First-principles data

Hg2CdTe2S in Imm2 was studied in r2SCAN+rVV10, where its density equals 7.09 g/cm^3, its decomposition energy (negative if stable) equals 61 meV atom⁻¹ and its cohesive energy per atom equals 2.13 eV per atom.
LiAg2Cd in Pmmn was studied in r²SCAN, where its density equals 8.03 g/cm^3, its decomposition energy (negative if stable) equals -8 meV atom⁻¹, its cohesive energy per atom equals 2.27 eV per atom and its total DOS at the Fermi energy equals 0.26 per eV per atom.
K$_{3}$Tb(PO$_{4}$)$_{2}$ in P2$_{1}$/m was studied in r²SCAN, where its density equals 3.99 g/cm^3 and its decomposition energy (negative if stable) equals -45 meV atom⁻¹.
PbY5Te4 in I4/m was studied in r²SCAN, where its density equals 6.48 g/cm^3, its decomposition energy (negative if stable) equals 8 meV atom⁻¹, its cohesive energy per atom equals 4.68 eV per atom and its total DOS at the Fermi energy equals 0.44 per eV per atom.
Fe$_{5}$Ir$_{4}$ in I4/mmm was studied in r²SCAN, where its density equals 14.66 g/cm^3, its decomposition energy (negative if stable) equals 139 meV atom⁻¹, its cohesive energy per atom equals 5.80 eV per atom and its total DOS at the Fermi energy equals 0.76 per eV per atom.
Hf$_{2}$AlC MAX phase was studied in r2SCAN+rVV10, where its density equals 10.00 g/cm^3, its decomposition energy (negative if stable) equals 28 meV atom⁻¹, its cohesive energy per atom equals 7.02 eV per atom and its total DOS at the Fermi energy equals 0.27 per eV per atom. As measured, it has a density of 9.94 g/cm³ (theoretical density from lattice parameters).
Pt3Pd2Sm in P6/mmm, #191 was studied in r²SCAN, where its density equals 14.53 g/cm^3, its decomposition energy (negative if stable) equals -6 meV atom⁻¹ and its total DOS at the Fermi energy equals 0.74 per eV per atom.
ZnTi$_{2}$VN$_{2}$ in P6$_{3}$/mmc was studied in PBEsol, where its density equals 5.87 g/cm^3, its decomposition energy (negative if stable) equals 185 meV atom⁻¹ and its total DOS at the Fermi energy equals 0.66 per eV per atom.
Within r²SCAN, Pt$_{5}$Se$_{2}$ in C2/c is found to have a density of 15.06 g/cm^3, a decomposition energy (negative if stable) of 206 meV atom⁻¹, a cohesive energy per atom of 4.82 eV per atom and a total DOS at the Fermi energy of 0.60 per eV per atom.
Co(NO$_{3}$)$_{2}$·2H$_{2}$O in P2$_{1}$/c was studied in r2SCAN+U+rVV10, where its density equals 2.60 g/cm^3 and its decomposition energy (negative if stable) equals -17 meV atom⁻¹.
one-third collapsed orthorhombic SrNi$_{2}$P$_{2}$ was studied in r²SCAN, where its density equals 5.43 g/cm^3, its decomposition energy (negative if stable) equals 8 meV atom⁻¹, its cohesive energy per atom equals 4.43 eV per atom and its total DOS at the Fermi energy equals 0.55 per eV per atom.
LiNd$_{2}$S$_{3}$ in C2/m was studied in r²SCAN, where its density equals 4.76 g/cm^3, its decomposition energy (negative if stable) equals 28 meV atom⁻¹ and its total DOS at the Fermi energy equals 0.33 per eV per atom.
ZrCu$_{4}$Si$_{3}$ in P4/mmm was studied in r²SCAN, where its density equals 6.34 g/cm^3, its decomposition energy (negative if stable) equals 34 meV atom⁻¹, its cohesive energy per atom equals 4.71 eV per atom and its total DOS at the Fermi energy equals 0.20 per eV per atom.
Mn$_{8}$Ge in I4/mmm was studied in PBEsol, where its density equals 8.61 g/cm^3, its decomposition energy (negative if stable) equals 41 meV atom⁻¹ and its total DOS at the Fermi energy equals 0.98 per eV per atom.
Within r²SCAN, Ba$_{4}$Zr$_{3}$O$_{10}$ in I4/mmm is found to have a density of 6.10 g/cm^3, a decomposition energy (negative if stable) of 0 meV atom⁻¹ and a cohesive energy per atom of 6.66 eV per atom.
CaHgSn$_{2}$P$_{4}$ in I$\bar{4}$ was studied in r2SCAN+rVV10, where its density equals 4.64 g/cm^3, its decomposition energy (negative if stable) equals 153 meV atom⁻¹ and its cohesive energy per atom equals 3.26 eV per atom.
Mn3ZnC in Pm-3m was studied in r²SCAN, where its density equals 6.43 g/cm^3, its decomposition energy (negative if stable) equals -26 meV atom⁻¹, its cohesive energy per atom equals 3.87 eV per atom and its total DOS at the Fermi energy equals 0.38 per eV per atom.
Hf2Ga3 in I4/mmm was studied in r²SCAN, where its density equals 10.59 g/cm^3, its decomposition energy (negative if stable) equals 261 meV atom⁻¹, its cohesive energy per atom equals 4.58 eV per atom and its total DOS at the Fermi energy equals 0.67 per eV per atom.
BaHg$_{2}$Bi in Fm$\bar{3}$m was studied in r²SCAN, where its density equals 9.90 g/cm^3, its cohesive energy per atom equals 1.87 eV per atom and its total DOS at the Fermi energy equals 0.65 per eV per atom.
Within r²SCAN, Ta$_{6}$C$_{3}$N in R3 is found to have a density of 14.91 g/cm^3, a decomposition energy (negative if stable) of 75 meV atom⁻¹, a cohesive energy per atom of 8.25 eV per atom and a total DOS at the Fermi energy of 0.45 per eV per atom.
Within r²SCAN, ScIr$_{3}$B$_{2}$ in P6/mmm is found to have a density of 13.85 g/cm^3, a decomposition energy (negative if stable) of 57 meV atom⁻¹, a cohesive energy per atom of 6.98 eV per atom and a total DOS at the Fermi energy of 0.15 per eV per atom.
Within r²SCAN, Sc$_{2}$InS$_{4}$ in C2/m is found to have a density of 3.43 g/cm^3, a decomposition energy (negative if stable) of 68 meV atom⁻¹ and a cohesive energy per atom of 4.89 eV per atom.
full-Heusler Rh$_{2}$NiSn was studied in r²SCAN, where its density equals 11.00 g/cm^3 and its cohesive energy per atom equals 4.97 eV per atom.
ThPd in Pnma was studied in r²SCAN, where its density equals 11.51 g/cm^3, its decomposition energy (negative if stable) equals -35 meV atom⁻¹, its cohesive energy per atom equals 5.79 eV per atom and its total DOS at the Fermi energy equals 0.83 per eV per atom.
Within r²SCAN, W2SiB2 in P4/mbm is found to have a density of 13.23 g/cm^3, a cohesive energy per atom of 6.74 eV per atom and a total DOS at the Fermi energy of 0.18 per eV per atom.
Within r²SCAN, MgRhSn$_{2}$ in P4$_{2}$/mnm is found to have a density of 6.77 g/cm^3, a cohesive energy per atom of 3.73 eV per atom and a total DOS at the Fermi energy of 0.246 per eV per atom.
Within r²SCAN, monoclinic RbTaO$_{3}$ is found to have a density of 6.27 g/cm^3, a decomposition energy (negative if stable) of -14 meV atom⁻¹ and a cohesive energy per atom of 6.30 eV per atom.
orthorhombic ZnSnN$_{2}$ in Pna2$_{1}$ was studied in r²SCAN, where its density equals 6.52 g/cm^3, its decomposition energy (negative if stable) equals -69 meV atom⁻¹ and its cohesive energy per atom equals 3.64 eV per atom.
Ba$_{2}$LaTaO$_{6}$ in C2/m was studied in r²SCAN, where its density equals 7.08 g/cm^3, its decomposition energy (negative if stable) equals -33 meV atom⁻¹ and its cohesive energy per atom equals 6.66 eV per atom.
Within r²SCAN, CaRh$_{2}$O$_{4}$ in Pnma is found to have a density of 6.79 g/cm^3, a decomposition energy (negative if stable) of -45 meV atom⁻¹ and a cohesive energy per atom of 5.12 eV per atom.
BaGeO$_{3}$ in P$\bar{1}$ was studied in r²SCAN, where its density equals 4.96 g/cm^3, its decomposition energy (negative if stable) equals 12 meV atom⁻¹ and its cohesive energy per atom equals 5.38 eV per atom. Experimentally, BaGeO3 (hexagonal) has a density of 4.73 g/cm³.
Within r²SCAN, ordered Mg$_{0.5}$Cd$_{0.5}$Se in P$\bar{4}$m2 is found to have a density of 4.46 g/cm^3, a decomposition energy (negative if stable) of 4 meV atom⁻¹ and a cohesive energy per atom of 3.08 eV per atom.